Simulation summary

Calculations on ThCr2Si2-type LaIr2Si2 with r2SCAN yield a crystallographic density D_x of 10.90 g/cm^3, an energy relative to the most stable decomposition products of -87 meV per atom, an E_coh of 6.63 eV per atom and a density of states at the Fermi level of 0.31 per eV per atom.

Calculations on BeSe (P63/mmc) with r2SCAN yield a crystallographic density D_x of 4.92 g/cm^3, an energy relative to the most stable decomposition products of 565 meV per atom and an E_coh of 3.54 eV per atom. Measurements on BeSe (F-43m) find a cohesive energy of 3.76 eV per atom (heats of formation). Measurements on BeSe (sphalerite, F-43m) find a density of 4.315 g/cm³.